Computed values

La<sub>2</sub>InGe (space group Amm2), neutral In antisite on the La site (next to 3 Ge and 4 In), 28-atom cell, chemical potentials of the pure elements by vdW-DF-C09 (remark: doubtful: it includes the strain energy of another functional's geometry) => formation energy 1.19 eV
Cu<sub>2</sub>SiSeTe<sub>2</sub> (space group Cmc2<sub>1</sub>) by M06-SX => onset of strong absorption (10 per μm) 1.828 eV, reflectance at 589 nm 36.99 %, refractive index at 589 nm 3.643, extinction coefficient at 589 nm 1.253, refractive index at 193 nm 2.190, extinction coefficient at 193 nm 1.725
PtAu<sub>3</sub> (space group P-6m2), Co on the Pt site, 1 of 9 replaced by r2SCAN => lattice constant a 2.831 Å, lattice constant c 9.736 Å, change in volume per atom -0.226 %
LaCuO3 (space group R-3c), Nb substituting for Cu, 1 in 8 by PET-MAD-S 1.6 (machine-learned potential) => substitution energy -7.53 eV
MgY<sub>2</sub>S<sub>3</sub> (space group I4/mmm) by PBEsol => elastic constant C33 194.6 GPa, elastic constant C44 38.12 GPa, Poisson's ratio (Hill average) 0.245, longitudinal speed of sound in a polycrystal 6.339 km/s, transverse speed of sound in a polycrystal 3.682 km/s, elastic Debye temperature 451.3 K
WMoPt<sub>4</sub>, slab cut parallel to the (110) plane, thickness of about 8 Å, with substitution of the outermost Mo by V by PBEsol => work function 5.09 eV
AgCoF<sub>4</sub> (010) surface (space group Cmmm), 3.6 Å thick film by PBEsol (remark: not the ground state) => surface energy 0.18 J/m²
Mg<sub>5</sub>ZnIn<sub>2</sub> (space group C2/m), neutral Zn antisite on the Mg site (next to 8 Mg and 4 Zn), 32 atoms per supercell by r2SCAN => density of states within about 0.4 eV of the Fermi level 0.356 states/eV per atom